ωB97M-V/SMD//B3LYP-D4 predicts that the second transition state in the aqueous cleavage of the Si-O bond of Si(OH)2F-OSi(OH)3 (a cluster model of SiO2) by OH⁻ (3 further explicit waters, etchant at 1 mol/L, associative path; at this point: Si-O breaks) has a WBI(Si–O_leaving) of 0.21, an intrinsic atomic orbital partial charge on the central silicon atom of 1.94 e and a q_IAO(leaving O) of -1.07 e. ωB97M-V/SMD//B3LYP-D4 predicts that the first transition state in the aqueous cleavage of the Si-O bond of Si(C2H5)(OH)2-OSiH3 (a cluster model of a low-k film or a silane's monolayer) by H3PO4 (3 further explicit waters, etchant at 1 mol/L, associative path; at this point: Si-O forms and H transfer) has a WBI(Si–O_leaving) of 0.74, an intrinsic atomic orbital partial charge on the central silicon atom of 1.78 e, a q_IAO(leaving O) of -1.00 e and a forming-bond Si–O Wiberg index of 0.19. ωB97M-V/SMD//B3LYP-D4 gives the third intermediate in the aqueous cleavage of the Si-O bond of Si(OH)3-OSiH3 (a cluster model of SiO2) by water (helped by acetic acid) (3 further explicit waters, etchant at 1 mol/L, associative path; at this point: adduct) a WBI(Si–O_leaving) of 0.32, an intrinsic atomic orbital partial charge on the central silicon atom of 1.88 e and a q_IAO(leaving O) of -0.85 e. ωB97M-V/SMD//B3LYP-D4 gives the first transition state for cleavage of the Si–O bond in the SiO2 cluster model Si(OSiH3)2(OH)-OH by HF2⁻ in aqueous solution (3 further explicit waters, etchant at 1 mol/L, associative path; at this point: Si-F forms) a WBI(Si–O_leaving) of 0.71, an intrinsic atomic orbital partial charge on the central silicon atom of 1.90 e, a q_IAO(leaving O) of -0.88 e and a forming-bond Si–F Wiberg index of 0.20.